Q: What does DFT-r2SCAN give for ScGeIO6 [P312] (remark: doubtful: two programs disagree under PBEsol)?
A: The optical reflectance for 589 nm light is 19.29 %, the refractive index at 589 nm is 2.541, the Im(ñ) at 589 nm is 0.237 and the refractive index at 193 nm is 2.200.

Q: What does DFT-r2SCAN give for Zr6GeSi [P-6m2]?
A: The optical reflectance for 589 nm light is 54.93 %, the refractive index at 589 nm is 3.334, the Im(ñ) at 589 nm is 3.287, the refractive index at 193 nm is 1.576 and the Im(ñ) at 193 nm is 2.803.

Q: What does SCAN give for Pd4Au5 [C2/m]?
A: The optical reflectance for 589 nm light is 62.91 %, the refractive index at 193 nm is 1.494 and the Im(ñ) at 193 nm is 1.514.

Q: What does LAK give for BaLaTi2N5 [P4/mmm, no. 123] (uniaxial strain ε = +1.5% along [001])?
A: The optical reflectance for 589 nm light is 19.33 %, the refractive index at 589 nm is 2.409, the Im(ñ) at 589 nm is 0.569, the refractive index at 193 nm is 1.988 and the Im(ñ) at 193 nm is 1.319.

Task: estimate the DFT-r2SCAN result for CdPt4Zn3 [I4/mmm].
Answer: optical reflectance for 589 nm light 55.65 %, refractive index at 589 nm 2.327, Im(ñ) at 589 nm 3.149, refractive index at 193 nm 1.601 and Im(ñ) at 193 nm 1.812

Task: estimate the DFT-r2SCAN result for Ga3Al3N5P [Pmm2, no. 25].
Answer: optical reflectance for 589 nm light 18.09 %, refractive index at 589 nm 2.476, Im(ñ) at 589 nm 0.087, refractive index at 193 nm 2.697 and Im(ñ) at 193 nm 1.761

Task: estimate the MS1 result for Co2FePtNi2 [P4mm].
Answer: optical reflectance for 589 nm light 65.36 %, refractive index at 589 nm 2.933, Im(ñ) at 589 nm 4.289, refractive index at 193 nm 1.319 and Im(ñ) at 193 nm 1.762

Task: estimate the DFT-HSE06 result for Cs5AuO2Te [P4/mmm, no. 123].
Answer: optical reflectance for 589 nm light 10.64 %, refractive index at 589 nm 1.968, Im(ñ) at 589 nm 0.000, refractive index at 193 nm 1.463 and Im(ñ) at 193 nm 0.555

Task: estimate the revTPSS result for In3GaP3Sb [Cm, no. 8].
Answer: optical reflectance for 589 nm light 39.10 %, refractive index at 589 nm 4.059, Im(ñ) at 589 nm 1.033, refractive index at 193 nm 1.010 and Im(ñ) at 193 nm 2.389

Task: estimate the DFT-PBEsol result for AgCuCl6 [R-3, no. 148] (under 1.5 GPa pressure).
Answer: optical reflectance for 589 nm light 51.80 %, refractive index at 589 nm 1.384, Im(ñ) at 589 nm 2.408, refractive index at 193 nm 1.998 and Im(ñ) at 193 nm 0.331

Task: estimate the DFT-PBEsol result for CaMoO3 [I4/mcm, no. 140] (using the SrMoO3 cell parameters).
Answer: optical reflectance for 589 nm light 49.25 %, refractive index at 589 nm 0.340, Im(ñ) at 589 nm 0.940, refractive index at 193 nm 2.343 and Im(ñ) at 193 nm 0.964

Task: estimate the TPSS result for Ti6TlInN2 [P4/mmm].
Answer: optical reflectance for 589 nm light 55.98 %, refractive index at 589 nm 4.368, Im(ñ) at 589 nm 3.299, refractive index at 193 nm 1.271 and Im(ñ) at 193 nm 2.371